{"compound": "monoclinic C12H16N2O4", "space_group": "P21/c, no. 14", "method": "r2SCAN+rVV10", "electrons per atom (filled shells, C 2p)": 2.7, "band centre from the valence band top (filled shells, C 2p) [eV]": -4.67, "electrons per atom (filled shells, H 1s)": 0.6, "band centre from the valence band top (filled shells, H 1s) [eV]": -5.41, "electrons per atom (filled shells, O 2p)": 4.8, "band centre from the valence band top (filled shells, O 2p) [eV]": -2.92}
{"compound": "Pd6B", "space_group": "C2/c", "method": "DFT-r2SCAN", "electrons per atom (filled shells, Pd 4d)": 9.3, "band centre from the Fermi level (filled shells, Pd 4d) [eV]": -2.49, "electrons per atom (filled shells, B 2p)": 2.2, "band centre from the Fermi level (filled shells, B 2p) [eV]": -4.96}